Computed values

| Formula | Method | Remark | Thermochemical threshold at 0 K [eV] |
|---|---|---|---|
| gas-phase ion-pair formation e⁻ + HfCp2Me2 → HfCpMe2⁺ + Cp⁻ + e⁻ | PBE0-D3(BJ)//ωB97X-D3(BJ) | not checked against measurements | 8.52 |